Computed values

We ran r²SCAN on BaCu2NbN3 [P21/c] (ISPIN = 1) and found that its formation energy is -0.59 eV/atom. We ran r²SCAN on ScAl2N3 [Pmn21] and found that its volume is 10.8 Å³/atom.